GGA-PBEsol predicts that CaGa2S4 in I4/m (remark: without LO-TO splitting) has an ω_max(Γ) of 392 cm⁻¹.
MACE-MPA-0 (machine-learned potential) gives IrCo5Al2 in Amm2 (remark: without LO-TO splitting) an ω_max(Γ) of 328 cm⁻¹.
LDA predicts that Hf7Si in I4/mmm has a calculated VBM–CBM gap of 0.00 eV.
MACE-MPA-0+D3(BJ) (machine-learned potential) gives HfTi2S6 in C2/m an E_form of -1.49 eV per atom.
GGA-PBEsol gives Mg3YLu2Co2Au in Amm2 (in the Mg3YLu2Ir2Au lattice) a calculated VBM–CBM gap of 0.00 eV.
r²SCAN gives Ba2CPNIBr in Pm (remark: doubtful) an orientationally averaged effective hole mass (harmonic average) of 2.038 m0.
GGA-PBEsol predicts that KRb5Ag2Br4 in C2/m has a K_0 of 12 GPa.
r²SCAN gives SnIn2Se2Te2 in I-4m2 an E_form of -0.34 eV per atom.